Calculated properties

Task: estimate the r2SCAN meta-GGA result for Ru₃AuAl₄ (P4/mmm).
Answer: bulk modulus 196 GPa

Q: What does r2SCAN meta-GGA give for Nb₁₅CoB₁₆ (Cmm2)?
A: The bulk modulus is 265 GPa.

Task: estimate the r²SCAN+rVV10 result for In₁₅TcSe₁₆S₈ (P1).
Answer: bulk modulus 17 GPa

Q: What does r²SCAN+rVV10 give for La₂ZnSb₄ (P4̄m2)?
A: The bulk modulus is 63 GPa.

Task: estimate the r²SCAN+rVV10 result for PrInTe2 (R-3m).
Answer: bulk modulus 31 GPa

Task: estimate the GGA-PBEsol result for WZnAl₂ (P4/nmm).
Answer: bulk modulus 157 GPa

Task: estimate the r2SCAN meta-GGA result for WMn2Ni9 (P4/mmm).
Answer: bulk modulus 208 GPa

Task: estimate the r2SCAN meta-GGA result for KGdPdO3 (C2/m).
Answer: bulk modulus 86 GPa